DFT results

When the homogeneous gas-phase silylation step CuI + Si2H6 → Cu(SiH3) + SiH3I is calculated with CCSD(T)//ωB97X-D3(BJ) (remark: not checked against measurements), the reaction enthalpy at 298 K is 30.5 kJ/mol.
When the gas-phase reaction MoCl5 + Si(OCH3)(OSiH3)3 → Mo(CH3O)Cl4 + SiCl(OSiH3)3 (second reactant: a molecular model of a methoxy group; surface modeled: silica) is calculated with r2SCAN-D4//ωB97X-D3(BJ) (remark: not checked against measurements), the reaction enthalpy at 298 K is -22.5 kJ/mol.
We ran PBE0-D3(BJ) on the gas-phase reaction HfCpCl3 → HfCpCl2 + Cl (remark: not checked against measurements) and found that its reaction enthalpy at 298 K is 483.7 kJ/mol and its reaction entropy at 298 K and 1 bar is 158 J/(mol K).
When the gas-phase reaction SiCl3(CH2CH2CH3) + Si(OCH3)(OSiH3)3 → SiCl2(OCH3)(CH2CH2CH3) + SiCl(OSiH3)3 (second reactant: a molecular model of a methoxy group; surface modeled: silica) is calculated with PBE0-D3(BJ)//ωB97X-D3(BJ) (remark: not checked against measurements), the reaction enthalpy at 298 K is -4.9 kJ/mol.
We ran CCSD(T)//PBE0-D3(BJ) on the gas-phase reaction GaMe3 + H2S → GaMe2(SH) + CH4 (remark: not checked against measurements) and found that its reaction enthalpy at 298 K is -114.3 kJ/mol.
We ran PBE0-D3(BJ) on the gas-phase reaction HfCl3(NHEt) → HfHCl3 + HN=CHMe (remark: not checked against measurements) and found that its reaction enthalpy at 298 K is 228.8 kJ/mol and its reaction entropy at 298 K and 1 bar is 157 J/(mol K).
When the gas-phase reaction cyclo[CH(SiH3)CHCHCHCH] → cyclo[C(SiH3)CHCHCHCH] + H is calculated with r2SCAN-D4//PBE0-D3(BJ) (remark: not checked against measurements), the reaction enthalpy at 298 K is 333.9 kJ/mol.
We ran ωB97M-V//PBE0-D3(BJ) on the gas-phase reaction CHICO → CHCO + I and found that its reaction enthalpy at 298 K is 220.0 kJ/mol.
We ran rev-vdW-DF2//PBE0-D3(BJ) on the gas-phase reaction cyclo[CH2CH2CH2CH2CHCH] → cyclo[CH2CH2CHCH2CHCH] + H (remark: not checked against measurements) and found that its reaction enthalpy at 298 K is 404.4 kJ/mol.
When the gas-phase reaction Al(hfac)Cl2 → AlCl2 + hfac (hfac: hexafluoroacetylacetonate) is calculated with ωB97M-V//PBE0-D3(BJ) (remark: not checked against measurements), the reaction enthalpy at 298 K is 577.7 kJ/mol.
When the gas-phase reaction SiH3N(CH3)2 → SiHN(CH3)2 + H2 is calculated with ωB97M(2)//PBE0-D3(BJ) (remark: not checked against measurements), the reaction enthalpy at 298 K is 147.0 kJ/mol.
When the ligand-exchange reaction NbF5 + Al(N(CH3)2)3 → Nb(N(CH3)2)F4 + Al(N(CH3)2)2F in the gas phase is calculated with ωB97M-V//ωB97X-D3(BJ) (remark: not checked against measurements), the reaction enthalpy at 298 K is -60.0 kJ/mol, the Gibbs energy of reaction at 100 °C and 1 bar is -73.5 kJ/mol, the Gibbs energy of reaction at 200 °C and 1 bar is -76.8 kJ/mol, the Gibbs energy of reaction at 300 °C and 1 bar is -80.1 kJ/mol and the Gibbs energy of reaction at 400 °C and 1 bar is -83.3 kJ/mol.
When the gas-phase reaction Rh(EtCp)(chd) → Rh(cyclo[CH2CHCHCHCHCH]) + EtCpH (EtCpH: 1-ethylcyclopentadiene, chd: 1,3-cyclohexadiene) is calculated with r2SCAN-D4//PBE0-D3(BJ) (remark: not checked against measurements; a ground state's spin is unsure), the reaction enthalpy at 298 K is 357.4 kJ/mol.
We ran CCSD(T)//PBE0-D3(BJ) on the gas-phase reaction SiH3N(CH3)2 → SiH2N(CH3)2 + H (remark: not checked against measurements) and found that its reaction enthalpy at 298 K is 373.1 kJ/mol.
We ran PW6B95-D3(BJ)//ωB97X-D3(BJ) on the gas-phase ligand exchange Ru(C2H5)Cp(CO)2 + SiCl4 → RuCpCl(CO)2 + SiCl3CH2CH3 (remark: not checked against measurements) and found that its reaction enthalpy at 298 K is -27.3 kJ/mol.
We ran PW6B95-D3(BJ)//ωB97X-D3(BJ) on the ligand redistribution MoCl5(g) + AlI3(g) → MoCl4I(g) + AlClI2(g) (remark: not checked against measurements) and found that its reaction enthalpy at 298 K is -24.1 kJ/mol.